Computed values

Compound; Symmetry; Case; Method; Remark; Result
O on an outer site of N in free-standing monolayer MoSi2N4; -; -; r2SCAN+rVV10; "depends on the cell's size; such values missed their lab check"; "charge-state transition level (1-/0) referenced to the VBM 2.30 eV; charge-state transition level (1-/0) under the CBM -0.40 eV; ε(0/-1) − E_vac -3.17 eV"
fluorinated (-111) surface of monoclinic HfO2 with 18.3 fluorine atoms per square nanometer; -; recoil ejection of F from the surface, kick along the outward normal to the F atom, which has 2 F-Hf bonds to the surface and lies 0.78 Å below the highest atom, 1.31 nm² cell at 0 K, one trajectory after a recoil of 8.674 eV; r2SCAN molecular dynamics; -; "potential energy gained by the system at time 5.89 fs 1.32 eV; potential energy gained by the system at time 12.54 fs 3.27 eV; potential energy gained by the system at time 19.02 fs 4.54 eV; potential energy gained by the system at time 28.17 fs 5.60 eV; potential energy gained by the system at time 38.96 fs 6.16 eV; potential energy gained by the system at time 51.13 fs 6.46 eV"
the gas-phase reaction NbF5(py) → NbF5 + pyridine; -; py: pyridine; a collision-limit estimate on ωB97M-V//PBE0-D3(BJ); not checked against measurements; "upper bound on log10(k∞/s⁻¹) at 200 °C 4.4; upper bound on log10(k∞/s⁻¹) at 300 °C 6.8; upper bound on log10(k∞/s⁻¹) at 400 °C 8.5"
low quartz (SiO2); -; interstitial Cu next to an Al substitutional on Si (Cu_{i}–Al_{Si}), charge -1, spin 1/2, about C2 symmetry, nucleus: Al with 4 O at 1.69 to 1.75 Å, part of the defect, 2.7 Å from the atom with the most spin; r2SCAN on HSE06 geometries; "this charge is never the stable one; the isotropic part lacks core polarization"; "a_iso(²⁷Al) 3.85 MHz; axial hyperfine coupling constant b of ²⁷Al with A∥ = a + 2b 0.23 MHz"
clean (111)B surface of GaAs with 2×2 reconstruction; -; reaction GaCl(g) → GaCl* (adsorption of a growth species), 1.66 nm² cell; ωB97M-V//r2SCAN+rVV10; "not checked against measurements; a bond of the slab itself opens"; Ead (< 0 for a bound adsorbate) -0.88 eV
Si on S's site in free-standing monolayer 2H-MoS2; -; -; dielectric-dependent range-separated hybrid r2SCAN; such values missed their lab check; "charge-state transition level (1+/2+) referenced to the VBM -0.15 eV; charge-state transition level (1+/2+) under the CBM 2.90 eV; ε(+2/+1) − E_vac -6.81 eV; charge-state transition level (0/1+) referenced to the VBM 0.29 eV; charge-state transition level (0/1+) under the CBM 2.46 eV; ε(+1/0) − E_vac -6.37 eV"
adsorbed layer of CH3 on Si-terminated CoSi2(111); -; 1.12 nm² cell; rev-vdW-DF2; "the surface itself rearranges; lies above a mixture of thinner and denser layers in rev-vdW-DF2; the thin slab's top layer has slid"; "work function of the adsorbate-covered surface at 5.4 per nm² 4.23 eV; mean atoms-in-molecules (Bader) net charge per adsorbate at 5.4 per square nanometre -0.65 e"
Si0.5Ge0.5(100) with Si–OH and Ge–H on every dimer, alternating between the two sides of the row; -; etch step (*Ge)(*GeH)(*Si)Si(OH) + H2O(g) → (*Ge)(*GeH)Si(OH)2 + *SiH (H2O breaking the Si-Si back bond), at the Si that starts bonded to O at 1.66, Si at 2.36, Ge at 2.40 and Ge at 2.47 Å, whose 2.36 Å bond breaks, 1.22 nm² cell; r2SCAN+rVV10; one random arrangement of the alloy; "change in surface-normal dipole per cell at the TS vs. the pre-reaction surface (outward positive) 0.20 e Å; partial atomic charge (Hirshfeld) of the reacting O in the transition structure -0.13 e; partial atomic charge (Hirshfeld) of the reacting H in the transition structure 0.10 e; outward supercell dipole with surface-bound products minus that of the starting surface 0.00 e Å"
gas-phase dissociative ionization e⁻ + AsH2Ph → AsHPh + H⁺ + 2 e⁻; -; -; r2SCAN-D4//ωB97X-D3(BJ); not checked against measurements; thermochemical threshold Eth(0 K) 16.45 eV
Ta-doped 2H-MoS2 (P63/mmc, 12.5% of Mo sites substituted, 2.3×10²¹ cm⁻³); -; bulk layered crystal, periodic array of neutral dopants, at the undoped r2SCAN+rVV10 lattice, no spin-orbit coupling; LAK on r2SCAN+rVV10 geometries; not checked against measurements; "Fermi level penetration into the valence band (rigid bands of the pure host, same hole density) 0.719 eV; density of states at the Fermi energy for a rigid-band model of the pristine host with equal hole density 8e+21 per eV per cm³"
gaseous NbCl5(AsH3); -; name: (arsine)pentachloroniobium; ωB97M-V//ωB97X-D3(BJ); -; change in anion energy upon geometry optimization from the neutral structure -0.39 eV
Rh; Fm-3m; interstitial O at the 1/2⟨110⟩ edge dislocation, Burgers vector 1/2⟨110⟩, line along ⟨112⟩, glide plane (111), one defect per 9.3 Å of line; PBEsol; -; "shortest interatomic distance to O in the bulk crystal 1.9 Å; q_Löwdin(O), bulk -0.52 e"
ZrO2:Ga (12.5 cat%) in the monoclinic P21/c phase with compensating V_O on 3.12% of sites; -; clamped to the polar phase's (001) plane at -2% biaxial strain, in its own lowest orientation, one quasi-random Zr28Ga4O62 cell; r2SCAN+rVV10; -; "density 5.925 g/cc; effective IR-active phonon frequency 352 1/cm"
atomic F adsorbed on Co/Si-terminated CoSi(100); -; -; detailed balance with unit sticking on RPBE//rev-vdW-DF2; the same calculation in rev-vdW-DF2 missed its lab check on binding energies; "log₁₀ of the desorption rate coefficient in s⁻¹ at 200 °C -34.0; log₁₀ of the desorption rate coefficient in s⁻¹ at 300 °C -25.5; log₁₀ of the desorption rate coefficient in s⁻¹ at 400 °C -19.6"
amorphous InGaZnO4 with a low mass density of 5.24 g cm⁻³; -; "O atom (neighbours Zn at 1.86 Å (which has 3 O), Zn at 1.92 Å (4 O), In at 2.11 Å (5 O); 3.58 Å from the defect) at an O vacancy (charge +1; the missing O was bonded to 2 Ga and 1 Zn; nearest metals Ga at 1.8 Å, Ga at 1.8 Å, Zn at 2.1 Å, Zn at 2.9 Å and Zn at 3.6 Å)"; HSE06 on r2SCAN geometries; "not checked against measurements; a learned potential made the glass; the structure isn't a minimum in HSE06; this form is never the stable one in HSE06"; "¹⁷O isotropic hyperfine coupling constant -32.3 MHz; ¹⁷O hyperfine coupling Axx (smallest-magnitude principal value) -21.4 MHz; principal ¹⁷O HFCC (middle in magnitude) -21.8 MHz; ¹⁷O hyperfine tensor eigenvalue of greatest magnitude -53.8 MHz"
vitreous TiO2; -; reaction Ti-O + H2O → Ti-OH + H-O of one molecule with one Ti-O bond, at one 1.82 Å bond picked for a low product, with the attacked Ti bonded to 5 O, and the leaving O to 2 Ti at an angle of 146° to the bond; PBE0-D3(BJ) on r2SCAN+rVV10 geometries; "not checked against measurements; a learned potential made the glass; other bonds change too; the search is unsure in glasses with a metal"; energy of the unreacted molecule adjacent to the bond vs. the isolated molecule and guest-free glass 0.25 eV